DFT results

C3HfTa2 [No. 139], neutral Hf(Ta), 30 atoms per supercell
functional: LAK
density of states within about 0.4 eV of the Fermi level: 0.252 states/eV per atom

CSnZr2 MAX phase
functional: r²SCAN+rVV10
density of states within about 0.4 eV of the Fermi level: 0.371 states/eV per atom

A15 IrV3
functional: DFT (LDA)
density of states within about 0.4 eV of the Fermi level: 0.793 states/eV per atom

C5Nb2Ta3 [No. 166], B(C) (next to 6 Nb), B doping level: 6.67%
functional: DFT-PBEsol
density of states within about 0.4 eV of the Fermi level: 0.330 states/eV per atom

C3N3Nb2Zr4 [No. 164]
functional: optB86b-vdW
density of states within about 0.4 eV of the Fermi level: 0.298 states/eV per atom

Hf2N5NbTi2 [No. 8], neutral Ti(Hf) (site 2 of 2), 30 atoms per supercell
functional: DFT (LDA)
density of states within about 0.4 eV of the Fermi level: 0.388 states/eV per atom

CGe7Si8 [No. 38], Sb(Ge) (site 2 of 4), Sb doping level: 7.14%
functional: DFT-PBEsol
density of states within about 0.4 eV of the Fermi level: 0.080 states/eV per atom

As2Pd2Sr [No. 139], neutral As(Pd), 25 atoms per supercell
functional: DFT-PBE
density of states within about 0.4 eV of the Fermi level: 0.413 states/eV per atom

Hf3TiC4 [Cmmm]
functional: PW91
density of states within about 0.4 eV of the Fermi level: 0.157 states/eV per atom

Ag2Co2GeSi3 [No. 6]
functional: LDA (VWN)
density of states within about 0.4 eV of the Fermi level: 0.401 states/eV per atom

MoTe4W [No. 11]
functional: DFT (LDA)
density of states within about 0.4 eV of the Fermi level: 0.343 states/eV per atom

GeSn [No. 156], Bi(Sn) (site 3 of 4), Bi doping level: 6.25%
functional: DFT-PBEsol
density of states within about 0.4 eV of the Fermi level: 0.193 states/eV per atom

Si4TiZr [No. 22], As(Si) (next to 9 Si, 2 Ti and 3 Zr), As doping level: 25%
functional: DFT-PBEsol
density of states within about 0.4 eV of the Fermi level: 0.331 states/eV per atom

cubic trivanadium silicide
functional: LDA (VWN)
remark: doubtful
density of states within about 0.4 eV of the Fermi level: 1.162 states/eV per atom

CoRu3Si8 [No. 221]
functional: AM05
density of states within about 0.4 eV of the Fermi level: 0.480 states/eV per atom

Si4TaTiW2 [No. 25], Zn(Si) (next to 6 Si, 2 Ta, 1 Ti and 3 W), Zn doping level: 6.25%
functional: DFT-PBE
density of states within about 0.4 eV of the Fermi level: 0.485 states/eV per atom

CoCuNi4 [No. 8]
functional: rSCAN
density of states within about 0.4 eV of the Fermi level: 1.157 states/eV per atom
spin polarisation near the Fermi level: -73.96 %
largest spin moment on one atom: 2.001 μB

TaNbSi2C4 [P3m1], neutral Ta interstitial, 32-atom cell
functional: DFT-PBEsol
density of states within about 0.4 eV of the Fermi level: 0.298 states/eV per atom

ZrTe2 [P-3m1], I substituting for Te, under +1% of biaxial strain in the (0001) plane, 12.5% I
functional: DFT (LDA)
density of states within about 0.4 eV of the Fermi level: 0.400 states/eV per atom

V2NbC3 [P-3m1]
functional: RPBE
density of states within about 0.4 eV of the Fermi level: 0.539 states/eV per atom

vanadium monoselenide, (11-20) thin film, film thickness ~7 Å
functional: DFT-PBE
remark: not the ground state
density of states within about 0.4 eV of the Fermi level: 1.030 states/eV per atom
spin polarisation near the Fermi level: 43.44 %
largest spin moment on one atom: 1.967 μB

HfN8Zr7 [No. 12]
functional: DFT-PBEsol
density of states within about 0.4 eV of the Fermi level: 0.316 states/eV per atom

MoSi6VW [No. 42]
functional: optB88-vdW
remark: doubtful: the average over energy may be far from the value at the Fermi level itself, and can even change the other way
density of states within about 0.4 eV of the Fermi level: 0.295 states/eV per atom

C3Ta2Zr [No. 12], W(Ta) (site 2 of 2), W doping level: 25%
functional: LAK
density of states within about 0.4 eV of the Fermi level: 0.286 states/eV per atom